DFT results

PET-MAD, anharmonic (SCPH), at 300 K, on a structure that the potential relaxed and DFT didn't gives Th16As2O29 in I-42m (temperature: 300) a V(300 K) from SCPH with an ML potential of 16.27 Å³/atom.